vdW-DF2 run on ordered Ga0.25Al0.75N (P-43m, cubic), (001) plane strained biaxially by +1.5% finished: strain energy = 4.123 meV/atom, direction-averaged in-plane stress σip (positive for tension) = 3.913 GPa
PBEsol run on zinc-blende GaN, +2.25% strain applied along the [111] axis finished: strain energy = 6.237 meV/atom, axial stress under uniaxial loading (tensile positive) = 7.892 GPa
PBEsol run on Ba2HFI2 (P-4m2), +1.6% uniaxial strain along [110] finished: strain energy = 1.080 meV/atom, axial stress under uniaxial loading (tensile positive) = 0.780 GPa
r2SCAN run on ordered Ga0.75Al0.25P0.25As0.75 (R3m, rhombohedral), (11-20) plane strained biaxially by +1.2% finished: strain energy = 3.323 meV/atom, direction-averaged in-plane stress σip (positive for tension) = 1.974 GPa
r2SCAN+rVV10 run on Zr3S2Se4 (P-3m1, trigonal), (0001) plane strained biaxially by +2% finished: strain energy = 8.773 meV/atom, direction-averaged in-plane stress σip (positive for tension) = 2.756 GPa
PET-MAD-S 1.6 (machine-learned potential) run on MgO (Fm-3m, cubic), sheared by +3% between the [001] and [110] axes finished: strain energy = 4.119 meV/atom, shear stress σs = 4.732 GPa
MACE-MPA-0 (machine-learned potential) run on Ir2CuZn (P4mm), -1.5% uniaxial strain along [100] finished: strain energy = 2.995 meV/atom, axial stress under uniaxial loading (tensile positive) = -4.757 GPa
HSE06 run on chalcopyrite-type ZnSnSb2, +3.6% biaxial strain in (001), no Poisson relaxation finished: strain energy = 26.03 meV/atom, direction-averaged in-plane stress σip (positive for tension) = 3.160 GPa
rSCAN run on InAlPAs (Pmm2), +3% biaxial strain in the (001) plane, other dimensions held finished: strain energy = 20.49 meV/atom, direction-averaged in-plane stress σip (positive for tension) = 4.291 GPa
r2SCAN+rVV10 run on monoclinic Sc2O3, -0.75% strain applied along the [001] axis finished: strain energy = 0.633 meV/atom, axial stress under uniaxial loading (tensile positive) = -2.447 GPa
PBEsol run on ZnSe (R3m), -1% biaxial strain in the (0001) plane finished: strain energy = 1.867 meV/atom, direction-averaged in-plane stress σip (positive for tension) = -1.354 GPa
r2SCAN+SOC run on NaCaLaBr6 (P3, trigonal), -2.25% biaxial strain in (11-20), no Poisson relaxation finished: strain energy = 7.548 meV/atom, direction-averaged in-plane stress σip (positive for tension) = -2.011 GPa
PET-OMat-S (machine-learned potential) run on alpha-Ti (P63/mmc), +4.5% shear strain between [11-20] and [1-100] finished: strain energy = 5.952 meV/atom, shear stress σs = 2.148 GPa
SevenNet-l3i5 (machine-learned potential) run on full-Heusler HfPd2Sn, (001) plane strained biaxially by +1.6% finished: strain energy = -0.535 meV/atom, direction-averaged in-plane stress σip (positive for tension) = -0.238 GPa
PBEsol run on ordered Mg0.5Zn0.25Cd0.25Te (Pm, monoclinic), (001) plane strained biaxially by -2.4% finished: strain energy = 7.051 meV/atom, direction-averaged in-plane stress σip (positive for tension) = -1.465 GPa
r2SCAN+D3(BJ)-ATM run on Ba2Sn3O8 (C2/m, monoclinic), (001) plane strained biaxially by +1.5% finished: strain energy = 2.923 meV/atom, direction-averaged in-plane stress σip (positive for tension) = 1.907 GPa
r2SCAN run on CsK2TlCl4 (P2/m, monoclinic), +2.4% biaxial strain in (001), no Poisson relaxation finished: strain energy = 4.472 meV/atom, direction-averaged in-plane stress σip (positive for tension) = 0.822 GPa
r2SCAN+rVV10 run on ordered In2Sb0.5P0.5Bi (I-4, tetragonal), (001) plane strained biaxially by +2% finished: strain energy = 4.739 meV/atom, direction-averaged in-plane stress σip (positive for tension) = 1.108 GPa
AM05 run on LaCu2InO4 (P-3m1, trigonal), (0001) plane strained biaxially by -3% finished: strain energy = 14.54 meV/atom, direction-averaged in-plane stress σip (positive for tension) = -4.775 GPa
PET-OMat-S+D3(BJ) (machine-learned potential) run on MgCdS2 (P-4m2), -3.6% biaxial strain in the (001) plane finished: strain energy = 9.719 meV/atom, direction-averaged in-plane stress σip (positive for tension) = -1.878 GPa
PBEsol+D3(BJ) run on BeS (P-3m1, trigonal), (0001) plane strained biaxially by -3% finished: strain energy = 19.91 meV/atom, direction-averaged in-plane stress σip (positive for tension) = -7.623 GPa
PET-MAD-S 1.6 (machine-learned potential) run on Ga2Al4PNAs4 (Cm, monoclinic), sheared by +4.5% between the [001] and [010] axes finished: strain energy = 6.646 meV/atom, shear stress σs = 2.400 GPa
GFN1-xTB (tight binding) run on In5NP3As (Imm2, orthorhombic), -2% strain applied along the [100] axis finished: strain energy = 2.158 meV/atom, axial stress under uniaxial loading (tensile positive) = -1.413 GPa
PET-OMat-S (machine-learned potential) run on Nb2CuCS2 (P3m1, trigonal), (11-20) plane strained biaxially by -1% finished: strain energy = 2.670 meV/atom, direction-averaged in-plane stress σip (positive for tension) = -2.822 GPa